Calculated properties

Calculations on orthorhombic barium magnesium iridium hydride (BaMg2IrH8) (space group Pmmm) (wavelength: 633, thickness: 10) with r2SCAN yield a lowest principal plasma energy of 3.15 eV, a photon-energy span of the optically clear window above the lowest-lying plasmon mode of 0.26 eV, a reflectivity R(λ = 633 nm) of 15 %, a −ε_1/ε_2 at 633 nm of 0.00, a lightness L* of 33 and a CIELAB a* of 19.
With r2SCAN, we obtain for orthorhombic IBr2Cl (space group Pmma) an electric field gradient V_zz at the I site of 186.56 10²¹ V/m², an EFG asymmetry parameter η at I of 0.07 and a ¹²⁷I NQR frequency ν_2 (±3/2 ↔ ±5/2) of 930.2 MHz.